Computed values

| Crystal | Symmetry | Theory | Theoretical VBM–CBM gap [eV] |
|---|---|---|---|
| monoclinic SrGa$_{2}$Ge$_{2}$O$_{8}$ | C2/c | HSE06 hybrid DFT | 5.18 |
| K2LiNbO4 | P21/c | HSE06 hybrid DFT | 5.63 |